Relaxed structures from a DFT study of S on C's site at the Si core of the 30° Shockley partial in SiC (F-43m)

They can include metastable forms and reference structures, such as a clean host or a free molecule. Learned potentials proposed many of the starting structures, and made any amorphous part.

The defect in the dipole's cell (C287SSi288, charge +1, net moment 1 μB), relaxed in r2SCAN:
576
Lattice="16.4965 -15.1155 0.7512 15.6266 15.1155 -0.6638 0 0 12.3218" pbc="T T T"
C 9.61 7.218 -0.263
Si 20.33 5.36 -0.172
C 20.319 7.233 -0.177
Si 11.405 7.846 -0.185
Si 22.089 7.866 -0.233
C 11.426 9.744 -0.164
C 16.848 2.199 -0.055
Si 13.269 2.824 -0.09
Si 18.603 2.84 -0.08
C 13.221 4.709 -0.141
C 18.568 4.719 -0.128
Si 14.999 5.338 -0.122
C 14.985 7.224 -0.133
Si 16.764 7.853 -0.131
C 16.771 9.738 -0.106
Si 13.222 10.367 -0.107
Si 18.547 10.365 -0.126
C 18.569 12.249 -0.073
Si 11.666 0.299 0.043
Si 16.926 0.315 0.033
C 13.271 12.26 -0.038
Si 15.073 12.898 -0.02
C 9.974 -0.364 0.117
C 13.5 -2.836 0.168
Si 9.988 -2.252 0.23
Si 20.624 -2.206 0.204
Si 22.108 0.435 0.179
C 22.518 -5.356 0.333
C 6.462 -5.389 0.45
Si 8.252 -4.813 0.364
Si 24.324 -4.748 0.424
C 8.273 -2.994 0.36
C 24.337 -2.825 0.396
Si 4.707 -2.233 0.546
Si 26.168 -2.188 0.663
C 4.737 -0.338 0.657
Si 3.051 0.319 0.743
C 31.69 -0.322 0.842
C 26.3 -0.293 0.938
Si 29.941 0.318 0.895
C 3.238 2.209 0.913
Si 5.06 2.817 0.976
Si 26.527 2.899 1.131
C 5.099 4.709 1.062
C 24.75 2.343 1.246
C 26.543 4.767 1.162
Si 6.906 5.308 1.196
C 7.369 -0.502 1.259
C 8.785 2.142 1.32
C 10.526 4.696 1.333
Si 22.991 5.397 1.281
C 22.982 7.259 1.289
Si 8.714 7.848 1.256
Si 10.565 2.805 1.388
Si 21.247 2.88 1.421
C 15.9 4.712 1.425
C 21.228 4.747 1.363
Si 12.313 5.33 1.384
Si 17.67 5.345 1.414
C 12.304 7.222 1.368
C 17.655 7.227 1.404
Si 14.092 7.85 1.405
Si 19.428 7.858 1.375
C 14.107 9.741 1.432
C 19.429 9.735 1.396
Si 15.893 10.37 1.445
C 23.086 -0.318 1.529
C 14.177 2.195 1.474
C 19.505 2.211 1.466
Si 15.944 2.828 1.474
C 15.936 12.26 1.507
Si 17.723 12.896 1.494
C 12.523 -0.326 1.622
C 17.829 -0.319 1.592
Si 9.001 0.267 1.572
Si 14.275 0.31 1.585
Si 19.564 0.327 1.58
Si 24.736 0.527 1.595
C 14.404 -12.902 1.688
Si 16.19 -12.271 1.669
C 16.231 -10.381 1.73
Si 18.019 -9.756 1.744
Si 16.218 -4.72 1.743
C 16.171 -2.835 1.693
Si 12.608 -2.21 1.709
Si 17.936 -2.207 1.694
Si 12.692 -9.733 1.776
C 12.69 -7.855 1.795
C 18.031 -7.865 1.768
Si 14.465 -7.23 1.766
Si 19.82 -7.245 1.807
C 19.81 -5.351 1.789
C 14.445 -5.347 1.755
Si 10.888 -4.732 1.816
Si 21.596 -4.73 1.845
C 10.855 -2.853 1.782
C 21.555 -2.832 1.78
Si 7.359 -2.303 1.84
Si 23.33 -2.185 1.825
C 23.418 -7.897 1.929
Si 9.135 -7.242 1.893
C 9.124 -5.377 1.907
C 25.229 -5.358 1.989
Si 5.575 -4.76 2.005
C 5.589 -2.891 2.035
Si 27.033 -4.74 2.12
Si 5.799 0.273 2.114
C 27.07 -2.842 2.193
Si 28.892 -2.22 2.262
C 2.193 -0.325 2.275
Si 0.449 0.316 2.324
C 29.034 -0.323 2.409
Si 27.305 0.323 2.496
C 5.99 2.151 2.506
C 27.379 2.224 2.636
Si 25.661 5.391 2.726
Si 7.818 2.739 2.784
Si 23.887 2.955 2.818
C 7.814 4.658 2.772
C 23.874 4.803 2.807
Si 9.608 5.31 2.848
C 9.612 7.217 2.819
Si 22.091 7.875 2.846
C 22.158 2.23 2.938
C 13.218 4.706 2.94
Si 20.331 5.366 2.912
C 14.986 7.224 2.947
C 20.319 7.24 2.904
Si 11.405 7.847 2.896
Si 16.765 7.855 2.949
C 11.424 9.746 2.918
C 11.482 2.181 2.97
C 16.848 2.2 3.025
Si 13.262 2.818 2.993
Si 18.603 2.842 3.002
C 18.568 4.723 2.952
Si 14.998 5.337 2.958
C 16.777 9.743 2.974
Si 13.22 10.368 2.975
Si 18.557 10.371 2.954
C 13.264 12.262 3.045
C 18.601 12.261 3.005
C 15.184 -0.321 3.132
C 20.48 -0.31 3.126
Si 11.582 0.3 3.136
Si 16.93 0.315 3.117
Si 22.212 0.338 3.076
Si 15.063 12.897 3.061
C 17.062 -12.904 3.198
Si 13.534 -12.263 3.246
Si 18.859 -12.275 3.212
C 13.51 -2.841 3.248
Si 15.268 -2.205 3.221
C 9.79 -0.345 3.217
C 13.567 -10.375 3.299
C 18.906 -10.384 3.285
Si 20.703 -9.767 3.342
Si 15.349 -9.748 3.279
C 15.354 -7.861 3.302
Si 11.803 -7.232 3.348
Si 17.136 -7.235 3.305
C 11.785 -5.357 3.341
C 17.12 -5.347 3.293
Si 13.552 -4.722 3.296
Si 18.899 -4.723 3.312
C 18.852 -2.833 3.257
Si 9.944 -2.219 3.315
Si 20.621 -2.199 3.28
C 10.031 -7.864 3.406
C 20.722 -7.868 3.361
Si 22.518 -7.249 3.439
C 22.524 -5.336 3.409
C 24.333 -2.757 3.427
C 6.454 -5.37 3.53
Si 8.217 -4.732 3.451
Si 24.319 -4.693 3.483
C 8.179 -2.817 3.452
Si 4.769 -2.241 3.622
Si 26.185 -2.191 3.733
C 4.949 -0.349 3.713
Si 3.151 0.304 3.804
C 31.66 -0.322 3.925
C 26.425 -0.319 4.037
Si 29.917 0.319 3.979
Si 24.783 0.529 3.954
C 3.263 2.198 3.987
Si 5.076 2.808 4.049
C 5.106 4.707 4.134
Si 26.541 2.908 4.211
C 26.55 4.773 4.243
C 24.782 2.345 4.33
Si 6.908 5.312 4.271
Si 8.711 7.863 4.329
C 8.751 2.123 4.419
C 10.519 4.686 4.416
C 21.227 4.741 4.437
Si 22.987 5.402 4.363
C 12.304 7.219 4.448
C 22.98 7.263 4.369
C 19.504 2.211 4.542
Si 10.552 2.791 4.475
Si 21.254 2.863 4.476
C 15.899 4.713 4.505
Si 12.31 5.325 4.465
Si 17.669 5.347 4.492
C 17.654 7.228 4.484
Si 14.092 7.848 4.485
Si 19.426 7.859 4.455
C 14.108 9.739 4.51
C 19.426 9.735 4.48
Si 15.895 10.369 4.524
C 23.205 -0.272 4.601
Si 14.277 0.309 4.647
Si 19.575 0.325 4.643
C 14.178 2.195 4.552
Si 15.943 2.829 4.552
C 15.938 12.26 4.58
Si 17.726 12.897 4.565
Si 16.185 -12.268 4.749
C 12.529 -0.329 4.67
C 17.83 -0.316 4.672
C 14.397 -12.901 4.767
C 16.23 -10.379 4.81
Si 18.018 -9.751 4.824
C 18.033 -7.86 4.848
Si 14.467 -7.228 4.848
C 14.446 -5.346 4.838
Si 16.219 -4.719 4.825
C 10.855 -2.858 4.837
C 16.171 -2.833 4.777
Si 12.608 -2.213 4.776
Si 17.936 -2.202 4.773
Si 8.929 0.26 4.825
Si 12.696 -9.73 4.857
C 12.692 -7.853 4.878
Si 19.822 -7.238 4.887
C 19.817 -5.342 4.869
Si 10.889 -4.736 4.883
Si 21.606 -4.71 4.919
C 21.576 -2.81 4.854
Si 23.364 -2.149 4.889
C 23.418 -7.891 5.005
Si 9.134 -7.244 4.953
C 9.125 -5.38 4.952
C 25.223 -5.335 5.057
Si 5.571 -4.764 5.097
C 5.577 -2.899 5.148
Si 7.337 -2.295 5.102
Si 27.029 -4.735 5.2
C 27.065 -2.839 5.28
Si 28.885 -2.213 5.347
C 2.206 -0.323 5.318
Si 0.458 0.317 5.377
Si 5.722 0.291 5.367
C 29.018 -0.316 5.51
Si 27.272 0.339 5.581
C 5.957 2.176 5.605
C 7.341 -0.49 5.683
C 27.383 2.232 5.719
Si 25.657 5.397 5.802
Si 7.798 2.755 5.874
Si 23.89 2.926 5.87
C 7.809 4.667 5.852
C 23.878 4.789 5.879
Si 9.606 5.314 5.926
C 9.611 7.221 5.893
Si 22.088 7.869 5.926
C 11.499 2.183 6.048
C 22.155 2.241 6.004
C 13.222 4.709 6.021
C 18.566 4.722 6.031
Si 14.999 5.339 6.039
Si 20.328 5.366 5.981
C 14.986 7.225 6.028
C 20.317 7.237 5.981
Si 11.406 7.847 5.975
Si 16.764 7.854 6.03
C 11.427 9.745 5.994
Si 18.547 10.366 6.035
Si 22.243 0.36 6.077
C 16.845 2.201 6.105
Si 13.268 2.824 6.072
Si 18.601 2.842 6.073
C 16.771 9.739 6.055
Si 13.223 10.367 6.052
C 18.569 12.25 6.088
C 13.272 12.26 6.12
Si 15.074 12.898 6.139
C 15.169 -0.319 6.213
C 20.5 -0.301 6.179
Si 11.666 0.299 6.205
Si 16.922 0.316 6.19
C 17.065 -12.903 6.271
Si 13.535 -12.261 6.328
Si 18.864 -12.275 6.286
C 13.5 -2.836 6.33
C 18.858 -2.829 6.335
Si 15.262 -2.204 6.302
Si 20.628 -2.188 6.344
C 9.974 -0.364 6.278
C 13.569 -10.374 6.38
C 18.908 -10.384 6.359
Si 20.706 -9.77 6.418
Si 15.35 -9.746 6.36
C 15.357 -7.86 6.383
C 20.724 -7.87 6.439
Si 11.799 -7.226 6.428
Si 17.138 -7.233 6.385
C 11.777 -5.349 6.422
C 17.124 -5.345 6.373
Si 13.547 -4.718 6.376
Si 18.903 -4.719 6.391
Si 9.988 -2.252 6.391
C 10.023 -7.848 6.486
Si 22.518 -7.248 6.518
C 22.523 -5.335 6.488
Si 8.252 -4.811 6.525
C 8.273 -2.993 6.521
C 24.327 -2.759 6.511
C 6.462 -5.386 6.61
Si 24.316 -4.69 6.558
Si 4.707 -2.232 6.707
Si 26.159 -2.181 6.808
C 4.737 -0.337 6.818
Si 3.051 0.319 6.903
C 31.694 -0.322 6.998
Si 29.948 0.319 7.044
C 26.325 -0.288 7.088
C 3.238 2.21 7.074
Si 5.06 2.818 7.136
C 5.099 4.711 7.222
Si 26.533 2.907 7.279
C 26.546 4.772 7.321
C 7.369 -0.502 7.42
C 24.752 2.361 7.391
Si 6.906 5.311 7.355
Si 22.989 5.406 7.432
C 22.981 7.266 7.449
Si 8.713 7.855 7.407
C 8.785 2.142 7.481
Si 10.565 2.805 7.548
Si 21.245 2.886 7.527
C 10.526 4.697 7.493
C 21.227 4.753 7.511
Si 12.313 5.331 7.545
C 12.304 7.223 7.528
Si 19.428 7.858 7.535
C 23.103 -0.294 7.63
C 14.178 2.195 7.636
C 19.505 2.216 7.616
Si 15.945 2.829 7.634
C 15.9 4.713 7.587
Si 17.671 5.346 7.573
C 17.655 7.228 7.565
Si 14.092 7.85 7.566
C 14.106 9.742 7.593
C 19.429 9.735 7.557
Si 15.893 10.37 7.606
C 17.833 -0.316 7.744
Si 9.001 0.267 7.733
Si 14.275 0.31 7.747
Si 19.569 0.332 7.688
Si 24.754 0.539 7.669
C 15.935 12.261 7.668
Si 17.723 12.896 7.655
C 14.406 -12.901 7.846
Si 16.192 -12.269 7.829
C 12.523 -0.326 7.783
C 16.233 -10.38 7.89
Si 18.021 -9.754 7.904
Si 12.695 -9.73 7.934
C 18.034 -7.863 7.929
Si 14.467 -7.228 7.926
C 14.448 -5.345 7.916
C 19.814 -5.346 7.949
Si 16.221 -4.718 7.903
C 10.855 -2.852 7.943
C 16.174 -2.832 7.855
C 21.563 -2.821 7.935
Si 12.609 -2.209 7.87
Si 17.941 -2.204 7.85
C 12.692 -7.853 7.955
Si 19.822 -7.241 7.966
Si 10.888 -4.731 7.976
Si 21.601 -4.722 7.998
Si 7.359 -2.302 8.001
Si 23.335 -2.169 7.958
C 23.418 -7.893 8.086
Si 9.135 -7.239 8.052
C 9.124 -5.375 8.068
C 25.228 -5.346 8.129
Si 5.575 -4.759 8.166
C 5.59 -2.89 8.196
Si 27.032 -4.737 8.274
C 27.07 -2.836 8.346
Si 5.799 0.273 8.275
Si 28.896 -2.222 8.418
C 2.193 -0.325 8.436
Si 0.449 0.316 8.484
C 29.056 -0.325 8.562
Si 27.344 0.323 8.626
C 5.989 2.151 8.667
C 27.38 2.228 8.793
Si 7.817 2.739 8.944
C 7.814 4.658 8.931
Si 25.665 5.401 8.881
Si 22.09 0.455 8.971
Si 23.889 2.983 8.952
C 23.875 4.818 8.963
Si 9.607 5.311 9.006
C 9.61 7.219 8.974
Si 22.092 7.875 9.007
C 11.482 2.182 9.131
C 22.149 2.283 9.077
C 13.218 4.706 9.101
C 18.57 4.722 9.112
Si 14.998 5.337 9.12
Si 20.333 5.363 9.067
C 14.986 7.225 9.109
C 20.321 7.238 9.064
Si 11.404 7.848 9.056
Si 16.766 7.855 9.111
C 11.422 9.748 9.076
C 16.777 9.743 9.135
Si 13.219 10.369 9.135
Si 18.557 10.371 9.115
C 16.852 2.201 9.185
Si 13.262 2.819 9.154
Si 18.605 2.843 9.153
C 13.262 12.263 9.206
C 18.601 12.261 9.166
Si 15.063 12.897 9.223
C 15.188 -0.32 9.292
C 20.469 -0.305 9.27
Si 11.583 0.301 9.297
Si 16.935 0.316 9.272
C 17.061 -12.904 9.359
Si 13.54 -12.26 9.405
Si 18.859 -12.276 9.373
C 18.905 -10.385 9.445
Si 15.351 -9.746 9.439
C 13.512 -2.839 9.409
C 18.86 -2.831 9.419
Si 15.271 -2.204 9.381
Si 20.629 -2.201 9.427
C 9.79 -0.344 9.378
C 13.569 -10.373 9.459
Si 20.702 -9.769 9.503
C 15.356 -7.859 9.463
C 20.721 -7.872 9.522
Si 11.805 -7.228 9.508
Si 17.137 -7.234 9.465
C 11.787 -5.354 9.501
C 17.122 -5.345 9.453
Si 13.553 -4.72 9.456
Si 18.901 -4.723 9.47
Si 9.944 -2.219 9.476
C 10.033 -7.858 9.565
Si 22.516 -7.257 9.598
C 22.522 -5.345 9.566
Si 8.217 -4.731 9.612
Si 24.326 -4.727 9.633
C 8.179 -2.816 9.613
C 24.344 -2.784 9.585
C 6.455 -5.37 9.692
Si 4.769 -2.241 9.783
Si 26.197 -2.201 9.89
C 4.949 -0.349 9.875
Si 3.15 0.303 9.966
Si 25 0.649 9.957
C 31.662 -0.322 10.088
Si 29.92 0.32 10.144
C 3.261 2.197 10.148
C 26.488 -0.327 10.189
Si 5.075 2.806 10.21
C 5.104 4.704 10.295
Si 26.565 2.936 10.375
C 26.555 4.788 10.403
Si 6.908 5.307 10.432
C 24.788 2.375 10.478
Si 22.988 5.401 10.527
C 22.981 7.261 10.531
Si 8.713 7.85 10.491
C 8.751 2.123 10.58
Si 10.551 2.791 10.636
Si 21.244 2.87 10.641
C 10.518 4.687 10.576
C 21.229 4.74 10.601
Si 12.309 5.326 10.625
C 12.302 7.22 10.608
C 17.655 7.226 10.646
Si 14.091 7.848 10.646
Si 19.427 7.856 10.617
C 19.427 9.732 10.641
C 14.18 2.195 10.713
C 19.505 2.212 10.703
Si 15.946 2.828 10.713
C 15.901 4.712 10.667
Si 17.672 5.345 10.654
C 14.106 9.74 10.671
Si 15.894 10.369 10.685
C 15.937 12.26 10.742
Si 17.725 12.897 10.727
C 12.531 -0.328 10.83
C 17.834 -0.316 10.831
S 23.24 -0.295 10.781
Si 14.28 0.31 10.808
Si 19.571 0.333 10.799
C 14.396 -12.901 10.929
Si 16.185 -12.269 10.91
C 16.174 -2.832 10.937
Si 12.609 -2.212 10.937
Si 17.94 -2.203 10.934
C 16.229 -10.38 10.971
Si 18.017 -9.754 10.985
Si 12.703 -9.722 11.017
C 18.03 -7.864 11.01
C 12.694 -7.848 11.038
Si 14.469 -7.226 11.009
Si 19.818 -7.249 11.049
C 19.808 -5.354 11.031
C 14.448 -5.344 10.998
Si 10.889 -4.735 11.043
Si 16.22 -4.718 10.986
C 10.856 -2.857 10.997
C 21.567 -2.84 11.026
Si 8.929 0.26 10.985
Si 9.135 -7.243 11.114
C 9.125 -5.38 11.113
Si 21.595 -4.752 11.083
Si 23.4 -2.48 11.123
C 23.417 -7.897 11.166
C 25.224 -5.352 11.222
Si 5.572 -4.765 11.259
C 5.577 -2.9 11.309
Si 7.337 -2.295 11.263
Si 27.029 -4.741 11.364
C 27.062 -2.839 11.445
Si 28.887 -2.213 11.512
C 2.205 -0.323 11.48
Si 0.456 0.316 11.542
Si 5.722 0.29 11.528
C 29.02 -0.316 11.678
C 7.341 -0.49 11.843
Si 27.278 0.339 11.768
C 5.957 2.175 11.766
C 27.379 2.234 11.884
Si 7.798 2.753 12.036
C 7.808 4.665 12.014
C 23.878 4.779 12.041
Si 25.657 5.397 11.969
Si 23.897 2.917 12.054
Si 9.605 5.311 12.089
C 11.499 2.183 12.209
C 22.145 2.253 12.184
C 17.064 -12.905 12.433
Si 18.862 -12.278 12.448
C 15.172 -0.32 12.374
C 20.462 -0.312 12.358
Si 13.537 -12.261 12.493
C 13.569 -10.374 12.542
C 18.906 -10.387 12.52
Si 15.35 -9.747 12.522
C 15.356 -7.861 12.544
Si 17.136 -7.236 12.547
C 17.121 -5.348 12.534
Si 13.547 -4.719 12.537
C 18.856 -2.834 12.497
Si 15.263 -2.204 12.462
Si 20.704 -9.775 12.58
C 20.72 -7.878 12.601
C 10.022 -7.85 12.647
Si 11.799 -7.227 12.59
C 11.776 -5.349 12.583
Si 18.898 -4.725 12.555
Si 22.514 -7.265 12.683
